Compound & System & Method & Remark & Core-level Hf 4f7/2 binding-energy shift (relative to the substrate's own line) [eV] \\
\hline
amorphous HfO2 with a surface OH density of 6.7 nm⁻² & surface Hf atom (bonded to 6 O, and to C of the adsorbate; 3.1 Å below the adsorbate-free surface's top heavy atom; one of 2 alike) beside intact adsorbed CH2, surface coverage 0.84 nm⁻² & HSE06 ΔSCF on r2SCAN+rVV10 geometries & its lab check passed, but had no case like this; one small patch, and a learned potential made the glass; at best metastable, as a reacted form is lower; a bond of the surface opens; less sure for a transition metal in a compound & 0.22 \\